DFT results

IrPdNi2Si4 (Pm) was studied in SCAN, where its average DOS within approximately ±0.2 eV of the Fermi level equals 0.258 states/eV per atom.